We ran HSE06 on AsCa2NZn (P4/mmm, tetragonal) and found that its D(E) averaged from about 0.4 eV below to about 0.4 eV above EF is 0.054 states/eV per atom.